Simulation summary

Calculations on ZnIn$_2$NF$_5$ (Pmn2$_1$) with r²SCAN+rVV10, without spin-orbit coupling, over all directions yield an average electron effective mass of 0.32 m_e.
With r²SCANh, we obtain for Zn10Si9As4P12Te4 (I-4) (remark: without LO-TO splitting) an ω$_{max}$(Γ) of 484 cm-1.
With HSE06, on the structure from r²SCAN+U, we obtain for FeVO$_4$-IV a high-frequency relative permittivity of 7.09.
With HSE06, we obtain for AgIrS$_2$ (R3m) (remark: without LO-TO splitting) an ω$_{max}$(Γ) of 401 cm-1.
With Boltzmann equation in r²SCAN+rVV10, we obtain for MgBe2S3 (Cc) (temperature: 300) an orientation-averaged phonon thermal conductivity at 300 K from r²SCAN Boltzmann transport calculations of 23.15 W/(m K), a smallest principal value of the lattice thermal conductivity tensor at 300 K from r²SCAN with van der Waals interactions of 22.2 W/(m K), a max-to-min anisotropy ratio of the phonon thermal conductivity at 300 K from r²SCAN BTE calculations of 1.10, a mean relative spectral width of the phonon modes at 300 K from Boltzmann transport theory at the r²SCAN level of 0.62 % and a fractional contribution of intermode tunnelling to κ$_{ph}$ at T = 300 K from the phonon Boltzmann equation in r2SCAN of 1.27 %.
With r²SCAN+U, we obtain for Bi$_7$Mo$_7$O$_{30}$ (R3) a rigidity modulus of 30 GPa and a Young's modulus E of 74 GPa.
Calculations on B$_2$PS (P$\bar{3}$m1) with r²SCAN yield a rigidity modulus of 46 GPa and a Young's modulus E of 109 GPa.
With r²SCAN, we obtain for SrLa$_4$Ti$_4$O$_{15}$ (P$\bar{3}$c1) a net magnetization of 0.00 Bohr magnetons per atom.